Simulation summary

Task: estimate the r2SCAN+rVV10 with HSE06 band edges result for the P4/nmm LaOBr (001)/I4/mmm Ca4As2O (001) heterointerface.
Answer: valence offset (film less substrate) -3.82 eV and conduction offset (film less substrate) -0.658 eV

Task: estimate the r2SCAN+rVV10 result for the F-43m BN (100)/I4/mmm Ba4As2O (001) interface.
Answer: work of separation 1.29 J/m², shortest distance across 2.18 Å and interface dipole 1.63 eV

Task: estimate the r2SCAN+rVV10 result for the Fm-3m Al (110)/P-43m Cu3NbS4 (110) interface, coincidence cell 3 (remark: this method failed a lab check: work of separation).
Answer: work of separation 0.971 J/m²

Q: What does r2SCAN+rVV10 give for the Fm-3m ScS (100)/P6_3/mmc Ru (10-11) interface?
A: The work of separation is 2.66 J/m², the shortest distance across is 2.45 Å and the contact potential is -2.28 eV.

Q: What does r2SCAN+rVV10 give for the C2/c NdNbO4 (110)/Fm-3m BaTe (100) interface?
A: The work of separation is 0.907 J/m², the shortest distance across is 2.64 Å and the interface dipole is -0.888 eV.

Q: What does r²SCAN give for Sn2CuCoSc2 (P3m1)?
A: The magnetic moment is 0.00 μB/atom.

Task: estimate the r2SCAN+rVV10 with HSE06 band edges result for an I4/mmm MoSi2 (001) contact on R-3m BaTiF6 (10-10) (remark: this method failed a lab check: a barrier's change between two metals on one substrate).
Answer: electron barrier 0.562 eV and hole barrier 6.08 eV

Q: What does r2SCAN+rVV10 give for the Pm-3m AuZn (100)/I4/mmm Ba4As2O (001) interface?
A: The shortest distance across is 2.56 Å and the interface dipole is 2.04 eV.

Task: estimate the r2SCAN+rVV10 result for the P4/mbm Ta3B2 (100)/Fm-3m Li2Te (110) interface.
Answer: shortest distance across 2.27 Å and interface dipole 0.802 eV

Experimentally, SiTe (amorphous) has an optical gap of 1.24 eV (mobility edge to mobility edge transition, pump-probe reflectivity).
Q: What does HSE06 give for silicon monotelluride (R3m)?
A: The calculated band gap is 0.12 eV.

Task: estimate the r2SCAN+rVV10 with HSE06 band edges result for a P6_3/mmc Ru (10-11) contact on R-3c Ga2O3 (01-12) (remark: this method failed a lab check: a barrier's change between two metals on one substrate).
Answer: electron barrier 1.57 eV and hole barrier 3.07 eV

Q: What does r2SCAN+rVV10 give for Pnma Ni2Si(100) on Pnma SrH2(100) (remark: this method failed a lab check: work of separation)?
A: The work of separation is 2.49 J/m².